Computed values

When hole carriers in Y$_3$Al$_5$O$_{12}$ garnet is calculated with hybrid DFT (HSE06), the thermopower S with 1e+18 carriers/cm³ at 300 K is 680 μV/K, the thermopower S with 1e+19 carriers/cm³ at 300 K is 482 μV/K, the thermopower S with 1e+20 carriers/cm³ at 300 K is 287 μV/K and the thermopower S with 1e+21 carriers/cm³ at 300 K is 110 μV/K.
When conduction electrons in Al1 B2 La1 O6 (space group R$\bar{3}$) is calculated with r2SCAN + spin-orbit coupling (remark: The electrons are so heavy that they may hop rather than move in bands, which the calculation assumes), the thermopower S with 1e+18 carriers/cm³ at 300 K is -732 μV/K, the thermopower S with 1e+19 carriers/cm³ at 300 K is -534 μV/K, the thermopower S with 1e+20 carriers/cm³ at 300 K is -336 μV/K and the thermopower S with 1e+21 carriers/cm³ at 300 K is -137 μV/K.
When holes in CaBe2As2 (space group P-3m1) is calculated with HSE06 + spin-orbit coupling, the thermopower S with 1e+18 carriers/cm³ at 300 K is 327 μV/K, the thermopower S with 1e+19 carriers/cm³ at 300 K is 155 μV/K and the thermopower S with 1e+20 carriers/cm³ at 300 K is 69 μV/K.
When conduction electrons in Bi1 Mg2 O6 Sc1 (space group R3) is calculated with HSE06 + spin-orbit coupling, the thermopower S with 1e+18 carriers/cm³ at 300 K is -424 μV/K, the thermopower S with 1e+19 carriers/cm³ at 300 K is -232 μV/K, the thermopower S with 1e+20 carriers/cm³ at 300 K is -81 μV/K and the thermopower S with 1e+21 carriers/cm³ at 300 K is -27 μV/K.